Computed values

Cd3Zn3S2Te4 (space group P3m1), +2.25% shear, axes [1-100] and [0001]; r2SCAN; computed Eg 0.47 eV
β-SeO2 (space group Pmc21), +1.6% biaxial strain in the (001) plane; TPSS; computed Eg 3.71 eV
W4Cu3 (space group P6/mmm), same cell size and shape as Nb4Cu3; r2SCAN; computed Eg 0.00 eV
AgZn5 (space group P-62m); HSE06; computed Eg 0.00 eV
HfZrSi2O8 (space group I-4), +1.2% biaxial strain in the (001) plane; AM05; computed Eg 4.18 eV
AgHg2AlSe4 (space group I-42m); HSE06; computed Eg 0.96 eV
InScN2 (space group I-42d), same cell size and shape as InGaN2; optB86b-vdW; computed Eg 2.14 eV
Mg3ZnO4 (space group Pm); r2SCAN; computed Eg 3.18 eV
Na2SrSnBr6 (space group R3); HSE06; computed Eg 4.26 eV
SiF4 (space group I-43m), at p = 6 GPa; rVV10; computed Eg 7.51 eV
NiSnSb (space group Pmn2_1); PBEsol; computed Eg 0.00 eV
NaLi2ScP2 (space group P-3m1); mBJ; computed Eg 0.84 eV
ZrAgPdAu (space group Pmmm); vdW-DF-cx; computed Eg 0.00 eV
MgZnP (space group C2/m); r2SCAN0; computed Eg 1.25 eV
Ga3In2P4Sb (space group Imm2); PBEsol (remark: doubtful: the gap is so narrow that the bands may be crossed or inverted); computed Eg 0.05 eV
Ga3AlBi3As (space group Pm); r2SCAN+SOC; computed Eg 0.00 eV